Formula  Case  Method  Remark  Core-level Si 2p3/2 binding energy (from the vacuum level of the adsorbate-free surface, calibrated to one measured line) [eV]  Core-level Si 2p3/2 binding-energy shift (relative to the substrate's own line) [eV]
adsorbate-free Si(100) with buckled Si-Si dimers in a p(2×2) arrangement  Si atom (in Br3Si; bonded to 3 Br, and to Si of the surface) of reacted SiBr4 (split into Br3Si (on Si) and Br (on Si)), coverage 0.85 per nm²  PBEsol ΔSCF on r2SCAN+rVV10 geometries  its lab check passed, but had no case like this; other products may be lower  106.91  2.57